formula & case & method & remark & new H-Si bond length in the product [Å] & new B-Si bond length in the product [Å] \\
\hline
otherwise clean Si(001)-2×1 with an in-plane strain of −3.0% & reaction BH2* → BH* + H* (decomposition of an adsorbed fragment; the group's H moves to a surface Si atom that is three or more bonds from its site, and its B atom bonds to a surface Si atom that is two bonds from its site) at the two atoms of one dimer (Si-BH2 and Si-H), 2.22 nm² cell & r²SCAN+rVV10 & a state with two lone dangling bonds may have a lower, spin-polarized form; the surface rearranged as it relaxed & 1.49 & 1.98 \\